Calculated properties

formula & space group & case & functional & remark & result \\
\hline
elpasolite cesium silver bismuth bromide & - & - & PET-OMAD-S (machine-learned potential) & - & volume 35.0 Å³ per atom \\
InYSc6O12 & R-3, rhombohedral & - & r²SCAN & - & formation energy -3.55 eV per atom \\
GaPd2MgSr & I-4m2, tetragonal & - & r²SCAN & - & formation energy -0.66 eV per atom \\
BGe2P & I-42d, tetragonal & - & r2SCAN+SOC & doubtful: it includes the strain energy of another functional's geometry & formation energy -0.02 eV per atom \\
ZnYCa & I4mm, tetragonal & - & SevenNet-l3i5 (machine-learned potential) & - & bulk modulus 30 GPa \\
SbVO4 & I41/amd, tetragonal & - & PBEsol & without LO-TO splitting & highest zone-center phonon 844 cm⁻¹ \\
AgRbO2 & Cmcm, orthorhombic & - & r2SCAN+D4 & - & formation energy -0.77 eV per atom \\
BaNi2Sn2O7 & I4/mmm & - & PBEsol & not the ground state & bulk modulus 156 GPa \\
W4ZrSc & F-43m, cubic & - & HISS & - & density of states within about 0.2 eV of the Fermi level 0.637 states/eV per atom \\
IrRbSe2 & R3m, rhombohedral & - & HSE06 & - & theoretical smallest direct gap 2.125 eV \\
Y10PN & P2/m & +1% biaxial strain in the (001) plane & PET-OMat-S (machine-learned potential) & - & volume 29.1 Å³ per atom \\
HfRu3N4 & Pm-3m & - & PET-OMat-S (machine-learned potential) & - & lowest optical phonon at the zone centre (negative if imaginary) -397.1 cm⁻¹ \\